a-InGaZnO4 model prepared by cooling at 3 K/ps, O atom (bonded to 1 In, 1 Ga and 1 Zn; 3.85 Å from the defect) at interstitial H (charge -1; as H on metal; nearest metals Zn at 1.8 Å, Zn at 2.0 Å, Ga at 2.0 Å, Ga at 2.8 Å and Zn at 3.1 Å) | r²SCAN (remark: such values missed their lab check; a learned potential made the glass; usually not the lowest form at this charge) | oxygen-17 quadrupolar coupling C_Q 4.19 MHz | asymmetry parameter of the nuclear quadrupole interaction 0.24